reaction Co(CH3NC(CH3)NCH2)(Me-amd)* → Co(Me-amd)* + CH3NC(CH3)NCH2* on Al/Co-terminated CoAl(110), Me-amd: N,N'-dimethylacetamidinate; harmonic transition-state theory on rev-vdW-DF2 (remark: this method missed its lab check on barriers; only an estimate, as no saddle converged); log10 of the forward rate constant in s⁻¹ (200 °C): 6.6; log10 of the forward rate constant in s⁻¹ (300 °C): 7.5; log10 of the forward rate constant in s⁻¹ (400 °C): 8.1; log10 of the backward rate constant in s⁻¹ (300 °C, per site at unit coverages): 6.8